Calculated properties

1. Nb2Ru3Ni3Al4 intermetallic (P1), neutral Al vacancy (next to 5 Al, 1 Nb, 4 Ni and 4 Ru), 36-atom supercell, referenced to the pure elements: WC (remark: doubtful: it includes the strain energy of another functional's geometry) defect formation energy 2.93 eV